When NbWS4 in Cm, No. 8 is calculated with r2SCAN+D3(BJ), the E_form is -1.12 eV per atom.

When Sr2HfTe4 in Pbam, No. 55 is calculated with PBEsol, the E_form is -1.25 eV per atom.

We ran MACE-MPA-0 (machine-learned potential) on Y2Pt2Sn in P4/mbm, No. 127 and found that its E_form is -1.14 eV per atom.

When BeCN2 in I-4m2, No. 119 is calculated with WC (remark: doubtful: it includes the strain energy of another functional's geometry), the E_form is -0.51 eV per atom.

We ran MACE-MPA-0 (machine-learned potential) on NaLiH6Si4O12 in Cc, No. 9 and found that its E_form is -2.21 eV per atom.

When Co3SiGe3 in Cm, No. 8 is calculated with SevenNet-0 (machine-learned potential), the E_form is -0.32 eV per atom.

We ran vdW-DF-cx on NiCuF6 in R-3, No. 148 (remark: doubtful: it includes the strain energy of another functional's geometry) and found that its E_form is -1.48 eV per atom.

When ordered In0.5Ga0.5N in Pmc21, No. 26 is calculated with LDA (remark: doubtful: it includes the strain energy of another functional's geometry), the E_form is -0.61 eV per atom.

When La3RuSn in P21/m is calculated with MACE-MPA-0 (machine-learned potential), the E_form is -0.51 eV per atom.

When Nb8Ru in I4/mmm, No. 139 is calculated with r²SCAN, the E_form is -0.13 eV per atom.

When RhAg2Zn5 in I4/mmm, No. 139 is calculated with PBEsol, the E_form is -0.19 eV per atom.

When LaFI2 in P63/mmc, No. 194 is calculated with rev-vdW-DF2, the E_form is -2.74 eV per atom.